First-principles data

Formula	Symmetry	Functional	Result
ordered MgTe0.25S0.75	R3m	G0W0@r2SCAN (with r2SCAN's spin-orbit coupling added)	theoretical min. direct gap (G0W0, incl. SOC) 2.81 eV; smallest vertical gap minus band gap by single-shot GW including spin-orbit effects 0.00 eV
Ta2Pt3S8	Pbam	DFT-HSE06	theoretical VBM–CBM gap 1.14 eV
monoclinic MgWO4	-	AMSET (on r2SCAN's bands)	electron drift mobility in the photodiode 6.2 cm²/(V s); hole mobility in the photodiode 6.2 cm²/(V s)
Ca4Al6O12S	I-43m	r2SCAN+rVV10	mean atomic volume 15.9 Å^3/atom
Ta4CoC2	Cmcm	DFT-r2SCAN	site magnetic moment (max.) 1.06 μ_B; saturation magnetization 0.00 T; absolute spin polarisation at the Fermi level 0.00 %; magnetic energy difference ΔE = E_other − EFM (lowest-energy other order) -10 meV per magnetic atom
La4In2O	I4/mmm	DFT-PBEsol	shear modulus 18 GPa; Young's modulus (Y) 48 GPa
Ta2Fe3Ge	P63/mmc	DFT-r2SCAN	ΔHf -0.24 eV atom⁻¹
ZnMnAl4Se8	P-4	r2SCAN+rVV10	magnetic moment per atom 0.00 Bohr magnetons per atom